bare TiN(100), WF6 adsorbed on a full inhibitor layer of acetylacetone (enol) (bound by Hacac → C5H7O2* + ½ H2; 3.4 per nm²), less one molecule per cell,, 1.78 nm² cell; optB88-vdW//r²SCAN+rVV10 (remark: not checked against measurements; it binds more strongly between the inhibitors; its electronic state is in doubt; the adsorbed precursor is ionized, so this holds only at about one per cell); adsorption energy for molecular (undissociated) adsorption, negative if favourable -1.23 eV
Ge:ZrO<sub>2</sub>, monoclinic P21/c, with Ge on 3.12% of cation sites and uncompensated V_O on 3.12% of O sites, stress-free, one quasi-random Zr31GeO62 cell; r²SCAN+rVV10 (remark: not checked against measurements); Hill-averaged bulk modulus 169 GPa; arithmetic mean of the Voigt and Reuss shear moduli 85 GPa
supported Ti_4 cluster on 1L HfS<sub>2</sub> (1T polytype), unreacted with the surface; rev-vdW-DF2 (remark: the same calculation in r2SCAN+rVV10 missed its lab check); energy of the heaped or upright form less the flat-lying form -0.11 eV
a-MoO<sub>3</sub> with 4.1 OH/nm² (Mo native oxide model), reaction MoF6 → MoF5* + F* (with one of the surface's OH pulled off it and onto the Mo, so that the unit has no bond to the surface), 1.46 nm² cell, gas at 10 Pa; transition-state theory on optB88-vdW//r²SCAN+rVV10 (remark: r2SCAN+rVV10 missed its lab check on sticking probabilities; from a constrained structure, not a true saddle; one patch of a glass that a learned potential made; with estimated vibrations); Arrhenius activation energy at 250 °C, relative to the adsorbed state 0.36 eV; log k (base 10, k in s⁻¹) for the surface reaction from the adsorbed state at 250 °C 10.5; log10(r<sub>fwd</sub> / s⁻¹) per site at 250 °C, reverse reaction neglected -0.4
a free-standing (100) film of 6 cation layers cut from polar orthorhombic (Pca21) Hf0.5Zr0.5O2, polar axis c, Hf and Zr in alternate planes, with 2 H2O taken up on each face per 26 Å² cell; r²SCAN+rVV10 (remark: not checked against measurements); formation energy relative to monoclinic P21/c bulk and gas-phase H<sub>2</sub>O at 0 K 24.2 meV per cation; energy of the parent bulk crystal relative to the bulk monoclinic (P21/c) phase 38.7 meV per cation
W(NtBu)2(NMe2)2 adsorbed on hydroxylated hexagonal La2O3(0001), with 10.0 OH per nm², coverage 0.83 per nm², intact; r²SCAN+rVV10 (remark: not checked against measurements; one of several forms of this termination; the surface is metastable, as it has a lower form; a bond of the surface opens); energy of adsorption, negative when adsorption is favorable -1.42 eV
amorphous In-Ga-Zn-O (In:Ga:Zn = 1:1:4), O atom (bonded to 1 In, 1 Ga and 1 Zn at 1.83 to 2.14 Å), defect-free, quenched sample 3; r²SCAN with semicore states (remark: such values missed their lab check; a learned potential made the glass); oxygen-17 quadrupolar coupling C_Q 5.18 MHz
TiAl (P4/mmm), interstitial F, most stable site, F next to 1 Al and 4 Ti; r²SCAN (remark: run without spin, though r2SCAN would give the crystal moments); Bader charge on F -0.99 e; V<sub>Bader</sub>(F) 9.2 Å^3